Computed values

EuTl3 (#221) by r²SCAN -> lightness in the CIE L*a*b* color space 91, CIELAB red-green coordinate a* -1, CIELAB b* 6, chroma in the CIE L*a*b* colour space 6
Fe13Ir3 (#123) by r²SCAN -> compression modulus 206 GPa
Ag2USb2S6 (#12) by r²SCAN -> E_f -0.6 eV per atom
Fe2NiIr (#139) by r²SCAN -> lightness in the CIE L*a*b* color space 85, CIELAB red-green coordinate a* 0.00, CIELAB b* -1, chroma in the CIE L*a*b* colour space 1
Nb4InGaB2 (#187) by r²SCAN -> number of 4s electrons per gallium atom in filled states 1.2, centre of gravity of the occupied Ga 4s states with respect to the Fermi energy -6.00 eV, number of 4p electrons per gallium atom in filled states 2.1, centre of gravity of the occupied Ga 4p states with respect to the Fermi energy -2.43 eV, number of 2p electrons per boron atom in filled states 2.4, centre of gravity of the occupied B 2p states with respect to the Fermi energy -2.92 eV
Ca2Ni3PtSb4 (#115) by r²SCAN -> spectral extent of optical hyperbolicity 0.00 eV, mean imaginary part of the interband dielectric function from 800 to 2500 nm 32
MgMnO4 (#20) by r2SCAN+U -> Fermi-level density of states 0.16 per eV per atom
BaCu4F12 (#229) by r²SCAN -> dip position in the reflection spectrum 630 nm, reflectance at the dip minimum 22 %
Rb3PrPm2Te6 (#12) by r2SCAN+rVV10 -> energy separation between the two highest valence bands 0.00 eV
K3Tl4InBr8 (#166) by r2SCAN+rVV10 -> CBM effective mass 0.52 m0
BaGa (#2) by r²SCAN -> calculated band gap 0.0 eV
SrPtGa6 (#123) by r²SCAN -> orbital-resolved DOS at EF for Sr 4d (eV⁻¹ per Sr atom) 0.23, orbital-resolved DOS at EF for Pt 5d (eV⁻¹ per Pt atom) 0.12, orbital-resolved DOS at EF for Ga 4s (eV⁻¹ per Ga atom) 0.042, orbital-resolved DOS at EF for Ga 4p (eV⁻¹ per Ga atom) 0.23
C15H14InNOS (#2) by r2SCAN+rVV10 -> number of 5p electrons per indium atom in filled states 1.0, normalized first moment of the occupied In 5p projected density of states about the VBM -3.45 eV, number of 2p electrons per carbon atom in filled states 2.9, normalized first moment of the occupied C 2p projected density of states about the VBM -4.93 eV, number of 2p electrons per oxygen atom in filled states 4.7, normalized first moment of the occupied O 2p projected density of states about the VBM -4.05 eV
La2YInC (#123) by r²SCAN -> nearest-neighbour bond length d(Y–C) 2.49 Å, nearest-neighbour bond length d(La–C) 2.63 Å, nearest-neighbour bond length d(La–In) 3.62 Å
TaPt8Zn2 (#12) by r²SCAN -> absorptive part of the interband relative permittivity at 3 eV 20, absorptive part of the interband relative permittivity at 5 eV 7.0
RbRhNp2S4 (#63) by r²SCAN -> nearest-neighbour bond length d(Rh–S) 2.33 Å, nearest-neighbour bond length d(Np–S) 2.73 Å, nearest-neighbour bond length d(Rb–S) 3.21 Å